Computed values

amorphous InGaZnO4 quenched at 270 K/ps, O atom (bonded to 1 Ga and 3 Zn; 2.78 Å from the defect) at interstitial H (charge -1; as H on metal; nearest metals Zn at 1.6 Å, Zn at 1.8 Å, In at 2.7 Å, Zn at 3.2 Å and Zn at 3.6 Å) | DFT-r2SCAN (remark: such values missed their lab check; a learned potential made the glass; the structure isn't a minimum in HSE06; usually not the lowest form at this charge) | quadrupole coupling C_Q of ¹⁷O: -1.53 MHz | field-gradient asymmetry η: 0.56